crystal & space group & system & functional & remark & result \\
\hline
IrAg2CuAl4 & P3m1 & (11-20) surface, 4.2 Å film & r2SCAN+SOC & - & WF 4.50 eV \\
In3Se2S2 & C2/m & (010) surface, 7.7 Å film & DFT-r2SCAN & - & ionization potential 6.03 eV \\
tetragonal Cs₂NbSeCl₅(1 0 0) slab & I4mm, No. 107 & thickness t = 3.6 Å & DFT-HSE06 & - & nearest-neighbor distance averaged over all atoms 2.651 Å; separation of the film's two opposite outermost atomic planes 3.382 Å; shortest interatomic distance 2.319 Å \\
monoclinic Mg₄In₃Ga₂ & C2/m, No. 12 & - & MS-PBEl & - & electronic density of states near the Fermi level (within about 0.4 eV) 0.371 states/eV per atom \\
monoclinic LaAuS₂ & C2/m, No. 12 & - & PBEsol+D3(BJ) & - & m_e* 0.42 m_0 \\
orthorhombic ordered Sn₀.₇₅Si₀.₂₅O₂ & Immm, No. 71 & - & DFT (LDA) & - & m_e* 0.23 m_0 \\
tetragonal TiTa₂Mo₃(1 1 0) slab & P4/mmm, No. 123 & thickness t = 6.7 Å & EAM (force field) & - & surface energy per unit area 2.01 J/m2 \\
Ga3N2P & Imm2 & (100) surface, 8.5 Å film & DFT-HSE06 & - & ionization potential 5.99 eV \\
TiPt2 & - & (010) film, about 8 Å thick, with Ag for the outermost Pt & DFT-HSE06 & - & net spin moment 0.42 μB per atom \\
CsMnF4 & P4/n & Ni substituting for Mn, 1 in 4 & DFT-r2SCAN & - & total spin moment per cell 13 μB; highest spin magnetic moment among all atomic sites 3.341 μB \\
trigonal Ba₆NiAu(11-20) slab & P-31c, No. 163 & thickness t = 7.7 Å & DFT-PBEsol & - & surface energy per unit area 0.48 J/m2 \\
AlSiO3 & P-31m & (10-10) surface, 4.1 Å film & DFT-PBEsol & - & EA 2.70 eV \\
hexagonal InGaS₃ & P6₁, No. 169 & Nb at the In position (Nb_In), 1 out of 6 & MS-PBEl & doubtful: it includes the strain energy of another functional's geometry & energy of substitution 0.04 eV \\
tetragonal SrPd₄In₆ & I-42m, No. 121 & - & PET-OMat-S (machine-learned potential) & - & C44 25.32 GPa; Poisson's ratio (Voigt–Reuss–Hill average) 0.324; polycrystalline longitudinal sound velocity 3.745 km s⁻¹; shear sound speed (polycrystalline) 1.910 km s⁻¹; elastic-constant Debye temperature T_D 223.3 K \\
monoclinic ordered PdSe₀.₅S₁.₅ & P2₁, No. 4 & - & DFT (LDA) & - & electronic density of states near the Fermi level (within about 0.4 eV) 0.179 states/eV per atom \\
HfTiN & C2/m & - & DFT-r2SCAN & - & unit-cell parameter a 11.10 Å; b-axis length 3.132 Å; c 5.337 Å; ρ_calc 9.550 g/cm3; nearest-neighbor distance averaged over all atoms 2.130 Å; lattice parameter β (conventional cell) 115.7 deg \\
trigonal Ta₂NbMoCo₈ & P3m1, No. 156 & neutral Co vacancy (V_Co) (site 1 of 4), 36-atom simulation cell & DFT-r2SCAN & - & electronic density of states near the Fermi level (within about 0.4 eV) 1.160 states/eV per atom; DOS spin polarization near E_F -18.95 %; total spin moment per cell 34.88 μB; highest spin magnetic moment among all atomic sites 1.718 μB \\
CoNiAs & F-43m & (110) surface, 3.8 Å film & DFT (LDA) & - & electronic density of states near the Fermi level (within about 0.2 eV) 1.093 states/eV per atom \\
Sc8Te & P-62m & - & DFT (LDA) & - & electronic density of states near the Fermi level (within about 0.2 eV) 1.229 states/eV per atom \\
hexagonal TiNbCAs & P6₃mc, No. 186 & neutral native As interstitial (Asᵢ), 32-atom simulation cell & GAM & - & electronic density of states near the Fermi level (within about 0.4 eV) 0.361 states/eV per atom \\
Pb₂SnS₃ & - & thin film exposing the (100) face, thickness ≈ 8 Å, indexed as {110} in the underlying cubic cell & DFT-HSE06 & - & EA 3.12 eV \\
monoclinic Y₄NiPd₂PtAs₄ & Pm, No. 6 & - & DFT-r2SCAN & - & average distance d_avg from Ni to the 3 nearest atoms 2.367 Å; average distance d_avg from Pt to the 3 nearest atoms 2.458 Å \\
orthorhombic SrIrIn₂(0 0 1) slab & Cmcm, No. 63 & thickness t = 12.1 Å & DFT (LDA) & doubtful: it includes the strain energy of another functional's geometry & surface energy per unit area 1.19 J/m2 \\
ZnBi2F8 & C2/m & (010) surface, 7.3 Å film & WC & doubtful: it includes the strain energy of another functional's geometry & surface energy per unit area 0.47 J/m2 \\
trigonal Ba₃FeSb₂O₆(10-10) slab & P-3m1, No. 164 & thickness t = 5.0 Å & DFT-r2SCAN & not the ground state & net spin moment 0.33 μB per atom \\
TiRuSi & Pnma & Sb substituting for Si, 25% Sb & DFT-r2SCAN & - & electronic density of states near the Fermi level (within about 0.4 eV) 0.531 states/eV per atom \\
tetragonal La₄Ag₃Cu(1 1 0) slab & P4/mmm, No. 123 & thickness t = 7.8 Å & DFT (LDA) & - & electronic density of states near the Fermi level (within about 0.2 eV) 1.210 states/eV per atom \\
hexagonal ZrMn₆GaSn₅ & P-6m2, No. 187 & neutral native Sn interstitial (Snᵢ), 39-atom simulation cell & r2SCAN+rVV10 & - & electronic density of states near the Fermi level (within about 0.4 eV) 0.640 states/eV per atom; DOS spin polarization near E_F -37.79 %; highest spin magnetic moment among all atomic sites 3.805 μB \\
rhombohedral Y₈ZnP₃Te₄ & R-3m, No. 166 & - & DFT-HSE06 & - & electronic density of states near the Fermi level (within about 0.4 eV) 0.330 states/eV per atom \\
monoclinic In₃Ga₃PAs₅ & Pm, No. 6 & Zn at the In position (Zn_In) (next to 2 As and 2 P), 1 out of 6 & DFT-PBEsol & - & energy of substitution 0.42 eV \\
orthorhombic Ga₂Al₅BAs₈ & Fmm2, No. 42 & - & DFT-HSE06 & - & theoretical widest DOS gap near the Fermi level E_F 1.832 eV; theoretical energy of the lowest unoccupied state relative to the highest occupied state 1.832 eV \\
tetragonal KAg₂SbSe₄ & I-42m, No. 121 & - & MS1 & - & theoretical E_g 0.37 eV \\